Simulation summary

K2PdH6 (#225) by MS1 -> heat of formation -0.32 eV per atom